At the PBEsol (partly with r2SCAN force constants) + T-matrix and Boltzmann transport level, Ca incorporated on the Si sublattice (Ca_Si) in zinc blende carborundum (charge +1, 3 unpaired electrons, no free-carrier scattering, 1e20 defects/cm³) (remark: the same calculation in r2SCAN missed its lab check on dopants that give free carriers; leaves out scattering by the defect's spin or reorientation; from a small supercell, whose images affect the defect strongly) shows a mode-averaged phonon scattering rate at 2 THz due solely to defect-induced mass disorder of 0.014 ns⁻¹, a mode-averaged phonon scattering rate at 3 THz due solely to defect-induced mass disorder of 0.084 ns⁻¹, a mode-averaged phonon scattering rate at 4 THz due solely to defect-induced mass disorder of 0.32 ns⁻¹, a mode-averaged phonon scattering rate at 6 THz due solely to defect-induced mass disorder of 3.0 ns⁻¹, a mode-averaged phonon scattering rate at 8 THz due solely to defect-induced mass disorder of 19 ns⁻¹ and a mode-averaged phonon scattering rate at 12 THz due solely to defect-induced mass disorder of 16 ns⁻¹.

According to r2SCAN + T-matrix and Boltzmann transport, Sn incorporated on the Ga sublattice (Sn_Ga) in β-gallium sesquioxide (space group C2/m) (octahedral Ga site, charge +1, no free-carrier scattering, 1e20 defects/cm³) (remark: this method missed its lab check on dopants that give free carriers) has a mode-averaged phonon scattering rate at 1.5 THz due solely to defect-induced mass disorder of 0.25 ns⁻¹, a mode-averaged phonon scattering rate at 2 THz due solely to defect-induced mass disorder of 1.1 ns⁻¹, a mode-averaged phonon scattering rate at 3 THz due solely to defect-induced mass disorder of 9.9 ns⁻¹, a mode-averaged phonon scattering rate at 4 THz due solely to defect-induced mass disorder of 26 ns⁻¹ and a mode-averaged phonon scattering rate at 6 THz due solely to defect-induced mass disorder of 15 ns⁻¹.